{"formula": "ordered Sn₀.₁₂₅Ge₀.₁₂₅Si₀.₇₅", "sg": "Pmm2", "case": "sheared by +3% between the [010] and [001] axes", "xc": "GFN1-xTB (tight binding)", "E_strained − E_unstrained [meV/atom]": 2.828, "τ [GPa]": 1.297}
{"formula": "w-boron nitride", "sg": "P6₃mc", "case": "-2.4% strain applied along the [11̄00] axis", "xc": "r²SCAN", "E_strained − E_unstrained [meV/atom]": 10.83, "applied uniaxial stress (σ > 0 for tension) [GPa]": -24.19}
{"formula": "InGa₅P₃Sb₃", "sg": "P3m1", "case": "biaxially strained by -2% in the (112̄0) plane", "xc": "r²SCAN", "E_strained − E_unstrained [meV/atom]": 8.868, "mean in-plane stress σ_∥ (positive = tensile) [GPa]": -2.837}
{"formula": "1T-titanium disulphide", "case": "+1% strain applied along the [112̄0] axis", "xc": "r2SCAN+rVV10", "E_strained − E_unstrained [meV/atom]": 0.739, "applied uniaxial stress (σ > 0 for tension) [GPa]": 1.440}